First-principles data

Ni2 Si2 Ti1 (I4/mmm) | GGA-PBEsol | bulk modulus 181 GPa
Ca2Au3Si (R-3m) | MACE-MPA-0 (machine-learned potential) (remark: without LO-TO splitting) | highest zone-center phonon 198 cm⁻¹
Pt2Cu (C2/c) | HSE | density of states within about 0.2 eV of the Fermi level 0.696 states/eV per atom
Mg4AsPN6 (Cm) | PET-OMAD-S (machine-learned potential) | bulk modulus 143 GPa
cobalt digermanide (CoGe2) (Fm-3m) | PBEsol+DMFT | largest lasting moment of a d shell in the paramagnet 0.075 μB | largest instantaneous moment of a d shell 1.332 μB | mass enhancement of the quasiparticles 1.182
Hf1 In3 Ir3 Mg3 Zr2 (Imm2) | HSE | density 10.57 g/cm³ | mean distance to the nearest neighbour 2.838 Å | lattice constant a 4.647 Å | lattice constant b 13.94 Å | lattice constant c 6.572 Å | mean distance from Zr to its 8 nearest neighbours 2.850 Å
Mo3S3Se2Te (Cm), +1.5% biaxial strain in the (001) plane, other dimensions held | MACE-MPA-0+D3(BJ) (machine-learned potential) | lowest optical phonon at the zone centre (negative if imaginary) 89.83 cm⁻¹
Ge1 Si2 (P3m1) | r²SCAN | lattice constant a 3.900 Å | lattice constant c 19.07 Å | density 3.405 g/cm³ | mean distance to the nearest neighbour 2.375 Å
Au1 V1 (P4/nmm), 16 GPa | GGA-PBEsol | magnetic moment 0.2 μB per atom
Ga4 S7 Sr1 (C2/c) | r²SCAN (remark: without LO-TO splitting) | highest zone-center phonon 427 cm⁻¹
Fe9 Ge1 (C2/m), 20 GPa | r²SCAN | lowest optical phonon at the zone centre (negative if imaginary) 154.0 cm⁻¹
LaAgZn2 (R-3m) | GGA-PBEsol (remark: without LO-TO splitting) | highest zone-center phonon 179 cm⁻¹
ScPt2Si2 (I4/mmm) | HISS | calculated band gap 0.0 eV
Ga2Al2AsP2Sb (Cmm2) | HISS | hole mass (harmonic mean over directions) 0.231 m_e | shear modulus (Hill average) 49.71 GPa | Young's modulus (Hill average) 123.7 GPa | highest zone-centre vibration of the computed cell 423.4 cm⁻¹ | energy of mixing from Ga2Al2As3Sb and Ga2Al2P3Sb in the Cmm2 structure 3.160 meV/atom | Poisson's ratio (Hill average) 0.244
Co1 Ir1 Ru1 W1 (Pmmm) | SevenNet-0 (machine-learned potential) | bulk modulus 282 GPa
zinc-blende gallium antimonide, [110]–[001] shear strain: +4.5% | r²SCAN | energy relative to the unstrained cell 7.907 meV/atom | shear stress 1.948 GPa